| Compound | Symmetry | Method | Result |
|---|---|---|---|
| Na2MgGeBr6 | R3 | r²SCAN+rVV10 | nearest neighbours (Mg–Br) 2.63 Å; nearest neighbours (Ge–Br) 2.73 Å; nearest neighbours (Na–Br) 2.86 Å |
| Y2NiRhAl4 | Amm2 | DFT (r2SCAN) | mean Bader basin volume (Y) 16.0 Å³; mean Bader basin volume (Ni) 26.9 Å³; mean Bader basin volume (Rh) 33.1 Å³; mean Bader basin volume (Al) 13.6 Å³ |
| BaSr2WO6 | P21/c | DFT (r2SCAN) | mean Bader charge (Ba) 1.57 e; mean Bader charge (Sr) 1.62 e; mean Bader charge (W) 3.15 e; mean Bader charge (O) -1.33 e |
| Sc2In3 | Fdd2 | DFT (r2SCAN) | states at the Fermi level per eV per atom of its element (Sc 3d) 1.16; states at the Fermi level per eV per atom of its element (In 5s) 0.037; states at the Fermi level per eV per atom of its element (In 5p) 0.27 |
| V2CrSi6 | C222 | DFT (r2SCAN) | shear modulus 164 GPa; Young's modulus 381 GPa; Poisson ratio 0.16; density 4.85 g/cm³; hydrostatic bulk modulus 185 GPa; universal anisotropy index 0.03 |
| Sr3Pt7In2 | R-3m | DFT (r2SCAN) | interband ε2 (3 eV) 9.0; interband ε2 (5 eV) 5.3 |
| C11H17NO4 | Cc | r²SCAN+rVV10 | calculated band gap 5.16 eV |
| Y8NTe4S3 | R-3m | DFT (r2SCAN) | absorption of a small sphere in water (400 to 700 nm) 23 μm²/μm³; absorption of a small sphere in water (700 to 1350 nm) 8.4 μm²/μm³ |